PBE predicts that SmTe (Fm-3m) has a volume of 30.9 Å3/atom. r2SCAN predicts that K2MnSe4 (I-42d) has a magnetic moment per atom of 0.00 μB per atom. r²SCAN+U+rVV10 gives TiVCl4 (P2/c) a volume of 22.2 Å3/atom. r²SCAN+D4 gives Cd(OH)2 (Cmc2_1, no. 36) a magnetic moment per atom of 0.00 μB per atom. r²SCAN+rVV10 predicts that molysite (FeCl3) (R-3) has a FM stabilisation energy with both spin configurations on a common structure of -8.3 meV per magnetic atom, a Δ(E_AFM − E_FM) per +1% volumetric strain of 0.40 meV per magnetic atom, a relative volume difference between parallel and antiparallel spin alignments (parallel minus antiparallel) of 0.38 %, a local moment size ratio m_FM/m_AFM of 1.00, a proportion of the energy gain from antiparallel spin ordering removed by expanding the cell volume by 1% of 4.9 % and an energy of the ferromagnetic state relative to the antiferromagnetic state at the same geometry of 8 meV per magnetic atom. r2SCAN predicts that BaBe2(BO3)2 (C2/m) has an enthalpy of formation of -2.94 eV per atom. r2SCAN gives Ba3Ag (P6_3/mmc, no. 194) a volume of 56.3 Å3/atom. r²SCAN+U+rVV10 gives SrMn2O4 (P-1) an enthalpy of formation of -2.39 eV per atom. HSE06 gives Ra3In2O5Cl2 (I4/mmm) a calculated E_g of 2.52 eV. PBE0 predicts that ZrCl3 (Pmmn) has a calculated min. direct gap of 2.11 eV and a density ρ of 2.43 g cm⁻³. Experiment gives ZrCl3 (hexagonal) a density of 3 g/cm³. r²SCAN+rVV10 gives PbO2 (Pnma) a G-modulus of 34.8 GPa and a Young's modulus (Y) of 85.6 GPa. r2SCAN gives YbCdSi (P63/mmc) a density ρ of 7.95 g cm⁻³, a cohesive energy E_c of 3.01 eV per atom and a density of states at the Fermi energy of 0.409 per eV per atom.